First-principles data

DFT-PBEsol gives Si at the Al position in Al₂LaO₆Y (R32) (1 in every 8 substituted) a cell length a of 5.282 angstrom, a lattice constant c of 12.88 angstrom, an average of the 6 shortest interatomic distances from the doping site of 1.798 angstrom and a ΔV_atom/V_atom of -0.836 %.
DFT-r2SCAN predicts that Hg₃SeTe₂ (I-4m2) has an average volume per atom of 34 Å³ per atom.
DFT-PBE predicts that the (110) face of zinc-blende aluminium phosphide (film thickness 3.9 Å) has an electron affinity of 3.8 eV.
HSE06@PBE predicts that wurtzite tin carbide has a calculated band-gap energy of 1.7 eV.